DFT results

Te2SeO7, sheet | HISS | CBM depth below vacuum: 4.26 eV
La2Co2Si in R-3m, neutral La interstitial, 35-atom cell, from the pure elements | DFT-r2SCAN | formation enthalpy: 1.01 eV
FePt6Cu in Fm-3m, No. 225, neutral missing iron atom, 32-atom host supercell, chemical potentials taken from the elemental phases | DFT-PBEsol (remark: not the ground state) | formation enthalpy: 1.49 eV
VCl3 (vanadium trichloride) in C2/m, No. 12, 2D slab, layer count 1 | rVV10 | average nearest-neighbor distance: 2.389 Å | z_max − z_min of the atomic positions: 2.881 Å | a-axis length: 6.058 Å | lattice parameter b: 10.30 Å
ScAgSn in P6_3mc, No. 186, (10-10)-oriented surface, 11.8 Å slab | DFT-HSE06 (remark: doubtful: it includes the strain energy of another functional's geometry) | γ_surf: 1.31 J/m²
PtPd4Cu4 in I4/mmm, No. 139 | SOGGA | electronic density of states near the Fermi level (within about 0.4 eV): 1.013 states/eV per atom
FeCo3Ge in Cmcm, No. 63, (001)-oriented surface, 4.0 Å slab | r2SCAN+rVV10 (remark: doubtful) | degree of spin polarisation around EF: -27.80 %
B1 scandium(III) nitride, lutetium atom occupying a scandium lattice site, 1/16 substitution | DFT-r2SCAN | a-axis length: 4.514 Å | average distance from the impurity site to the 6 nearest atoms: 2.292 Å | volume change per atom: 1.079 %